Simulation summary

| Formula | Case | Functional | Remark | Initial-state O 1s binding-energy shift (relative to its element's mean in the defect-free film) [eV] | Initial-state O 1s binding-energy shift (relative to the same atom without the defect) [eV] |
|---|---|---|---|---|---|
| amorphous InGaZnO4 (cooled at 3 K/ps) | O atom (bonded to 1 In, 1 Ga and 1 Zn; 3.88 Å from the defect) at an O vacancy holding one H (charge +1; as H on metal; the missing O was bonded to 3 In; nearest metals In at 1.9 Å, In at 2.2 Å, In at 2.3 Å, Ga at 2.9 Å and Ga at 3.5 Å) | r2SCAN | not checked against measurements; a learned potential made the glass; without the cell's charged background, about 0.2 eV higher per unit of positive charge; with the core hole its sign may differ | -0.54 | 0.02 |